Computed values

* rock-salt titanium carbide (space group Fm-3m), -1% strain applied along the [111] axis: HSE calculated bandgap 0.0 eV